DFT results

compound & space group & case & method & remark & anisotropic ¹⁹³Ir hyperfine constant b (A∥ = a + 2b) [MHz] \\
\hline
α-quartz SiO2 & P3221 & interstitial Ir, charge 0, spin 1/2, about C1 symmetry, nucleus: Ir with 2 O at 1.97 to 2.11 Å and 1 Si at 2.25 Å, part of the defect and with the most spin & HSE06 & transition-metal guests' couplings missed their lab check; the orbital term is left out, and may be large; the isotropic part lacks core polarization; in a test radical the isotropic part was over 25% off the all-electron value & -13.6 \\